Simulation summary

crystal & symmetry & method & remark & calculated band gap [eV] & experiment \\
\hline
ScP5 & P21/m & HSE & - & 0.78 & - \\
CsAuBrCl$_2$ & No. 123 & HSE & - & 0.63 & - \\
LiYF$_4$ & No. 88 & HSE & - & 10.41 & band gap 10.48 eV \\
Li$_3$VS$_4$ & No. 121 & HSE & - & 2.63 & - \\
VBr$_3$ & No. 2 & HSE & - & 2.30 & - \\
KIrCl$_2$F$_4$ & No. 15 & r²SCAN & - & 0.32 & - \\
wolframite-type InNbO$_4$ & - & HSE & - & 4.81 & - \\
BaHPO$_4$·H$_2$O & No. 1 & HSE & - & 7.17 & - \\
ReP$_2$O$_7$ & No. 58 & r²SCAN & - & 1.93 & - \\
Rb$_5$NaSe$_3$ & No. 38 & HSE & - & 2.63 & - \\
NaHS & No. 44 & HSE & - & 4.39 & - \\
NdLi8C & I4/mmm, No. 139 & r2SCAN+rVV10 & 4f levels left out & 0.00 & - \\
PdPtI4 & R32 & HSE06+D3 & - & 0.57 & - \\
Nb$_5$Ga$_{13}$ & No. 65 & GGA-PBE & - & 0.00 & - \\
PbCu2O4 & I41/a & r2SCANh & - & 0.54 & - \\
Cs$_5$Pb$_3$F$_{15}$ & No. 160 & HSE & - & 2.77 & - \\
CsAlH$_2$ & No. 63 & HSE & - & 1.40 & - \\
Sc$_3$Au$_4$Zn$_2$ & No. 38 & r²SCAN & - & 0.00 & - \\
Fr2Zn3S4 & Ibam & HSE & - & 3.53 & - \\
danburite (CaSi$_2$B$_2$O$_8$) & - & DD-r2SCANH & - & 9.90 & - \\
LiCoCl2 & R-3m & HSE & - & 3.32 & - \\
HfSi & No. 221 & GGA-PBE & - & 0.00 & - \\
ThAlGe & No. 109 & r²SCAN & - & 0.00 & - \\
TlAgF$_3$ & No. 140 & HSE & - & 0.00 & - \\